Formula	Space group	System	Functional	Remark	γ_surf [J/m²]
CaPbO3	Pnma	(100) surface, 5.9 Å film	DFT-LDA	doubtful: it includes the strain energy of another functional's geometry	1.21
YPd2ZnGa2	P-3m1	(11-20) surface, 6.4 Å film	r2SCAN meta-GGA	-	1.33
(0 1 0)-oriented GdNbO4 surface	P2/c, monoclinic	10.9-Å-thick slab	HSE06 hybrid DFT	doubtful: it includes the strain energy of another functional's geometry	1.29
Ge5Si4C	R3m	(11-20) surface, 7.6 Å film	PET-OMat-S (machine-learned potential)	-	0.75
(0 1 0)-oriented Cs4RhO4 surface	C2/m, monoclinic	6.6-Å-thick slab	HISS	doubtful: it includes the strain energy of another functional's geometry	0.34
(1 0 0)-oriented Ti2NbVO8 surface	Imm2, orthorhombic	9.8-Å-thick slab	CHGNet 0.3.0 (machine-learned potential)	-	0.64
CaCu2S2	P-3m1	(11-20) surface, 7.7 Å film	MACE-MPA-0 (machine-learned potential)	-	0.53
AgCuF3	Pnma	(001) surface, 5.5 Å film	SevenNet-0 (machine-learned potential)	-	0.18